Within DFT (r2SCAN), an O vacancy holding one H (charge +1) in amorphous InGaZnO4 (cooled at 270 K/ps) (remark: not checked against measurements; a learned potential made the glass; with the core hole its sign may differ; some sites include a lasting rearrangement of the glass) is found to have a 1σ scatter in the initial-state O 1s XPS binding-energy shift among 24 sites, each averaged over the O within 4 Å of the defect, relative to the same atoms without it of 0.13 eV.
An O vacancy (charge +2) in a-InGaO (In:Ga = 3:1) was studied in DFT (r2SCAN) (remark: not checked against measurements; a learned potential made the glass; with the core hole its sign may differ; some sites aren't minima in HSE06; some sites include a lasting rearrangement of the glass), where its 1σ scatter in the initial-state O 1s XPS binding-energy shift among 35 sites, each averaged over the O within 4 Å of the defect, relative to the same atoms without it equals 0.14 eV.